Simulation summary

compound  space group  case  functional  result
Cu3Au-type VIr<sub>3</sub>(311) surface  -  6.9 Å thick  HSE12s  mean density of states in a window of roughly ±0.2 eV centred on E<sub>F</sub> 0.716 states/eV per atom
MgCdSeTe  R3m  -  GGA-PBEsol  calculated band gap 0.95 eV